DFT results

V3WRu2(0 1 0) (No. 65), 6.4 Å slab; HSEsol; D(E) averaged from about 0.2 eV below to about 0.2 eV above EF: 0.856 states/eV per atom
Ti6NbBi (No. 38); r2SCAN+SOC; D(E) averaged from about 0.4 eV below to about 0.4 eV above EF: 1.126 states/eV per atom
La3ScO6 (No. 38), neutral vacancy on the La sublattice (site 2 of 2), 30-atom supercell; mTASK (remark: doubtful); net spin magnetization integrated over the cell: 3 μ_B
NiCu5(10-10) (No. 164), 6.5 Å slab; MEAM (force field); surface energy: 1.42 J m-2
Sr2AuSb (No. 225), neutral vacancy on the Au sublattice, 32-atom supercell; r2SCAN+D4; maximum atom-resolved spin moment: 0.050 μ_B
WPt6Cu (No. 123), substitutional Au impurity at the Cu site, 1 out of 4; OFR2; D(E) averaged from about 0.4 eV below to about 0.4 eV above EF: 0.732 states/eV per atom
inverse Heusler Mn2FeAl (F-43m), (110) surface, 6.0 Å film; DFT (r2SCAN) (remark: doubtful); work function Φ: 4.41 eV
SiC (P3m1), Zn substituting for Si (site 4 of 5), 1 in 20; r2SCAN+rVV10 (remark: doubtful: the moment doesn't fit the electron count, so bands are partly filled on this k-mesh); net spin magnetization integrated over the cell: 0.935 μ_B; maximum atom-resolved spin moment: 0.162 μ_B
PbSn2HgTe4 (P2/m); SevenNet-l3i5 (machine-learned potential); bulk modulus: 38 GPa
La3IrPd2Sn3 (No. 189); PET-OMat-S (machine-learned potential) (remark: without LO-TO splitting); highest Γ-point phonon frequency: 161 cm^-1
CoZnSb (No. 216), substitutional Pb impurity at the Sb site, 1 out of 8; WC; D(E) averaged from about 0.4 eV below to about 0.4 eV above EF: 0.753 states/eV per atom
TaNbMo2C2 (No. 156); rev-vdW-DF2; D(E) averaged from about 0.4 eV below to about 0.4 eV above EF: 0.388 states/eV per atom